β-Ga2O3(010) slab with a fluorinated surface holding 11.6 F per nm², top Ga atom (originally bonded to 3 F and 2 O) carrying 2 acnac (the surface has 2 F fewer; acnac = 4-iminopent-2-en-2-olate), lateral cell area of 1.37 nm² | r²SCAN+rVV10 (remark: a state may be metastable; the surface is metastable, as it has a lower form) | atoms-in-molecules (AIM) Bader charge of Ga: 2.03 e | summed ligand Bader charge: -1.01 e | outward movement of the Ga atom: 0.05 Å | minimum Ga-surface bond length: 1.85 Å | number of surface bonds retained by the Ga atom: 3